Q: What does derived from HSE06, and from the study of self-trapping (r2SCAN, with the carrier's self-interaction removed), with any spin-orbit correction give for BeF<sub>4</sub>Hg in I4<sub>1</sub>/amd?
A: The theoretical band gap, with any spin-orbit shift, less the depth of the self-trapped hole's level is 1.38 eV.